DFT results

[MS-PBEl] Ag2Pd3S in P4_132, #213: electronic DOS in a window of about ±0.4 eV centered on the Fermi energy = 0.334 states/eV per atom
[hybrid DFT (HSE06)] L11 CuPt in R-3m, #166, lithium on the platinum site (Li_Pt), sublattice concentration 1/16: electronic DOS in a window of about ±0.4 eV centered on the Fermi energy = 0.348 states/eV per atom
[DFT (r2SCAN)] Zr4SiC2P in P-6m2, #187, (11-20) face, film 6.7 angstroms in thickness: work function φ = 3.1 eV
[DFT (r2SCAN)] RhNiAuIn in F-43m, neutral Au vacancy, 32-atom cell: electronic DOS in a window of about ±0.4 eV centered on the Fermi energy = 0.739 states/eV per atom